Simulation summary

According to rev-vdW-DF2, CHCHCO adsorbed on Co(0001) has a minimum adsorbate–surface C–Co distance of 1.91 Å, a minimum adsorbate–surface O–Co distance of 1.99 Å, a length of the longest C-H bond within the adsorbed species of 1.12 Å, a longest C-C bond length in the adsorbate of 1.44 Å and a d_C–O of the adsorbed species of 1.30 Å.